Crystal  Symmetry  Functional  Volume per atom [Å³ per atom]
NpO3F  Immm  r²SCAN  15.4
KSrP  Pnma  r2SCAN+rVV10  31.3
K3GdO3  C2/m  r²SCAN  21.7
LaCo2B2  I4/mmm  r²SCAN  13.2